{"formula": "monoclinic Bi4Sc2Ca3", "sg": "No. 12", "xc": "r²SCAN+rVV10", "reflectance (450 nm) [%]": 41, "reflectance (550 nm) [%]": 43, "reflectance (633 nm) [%]": 45, "reflectance (650 nm) [%]": 45}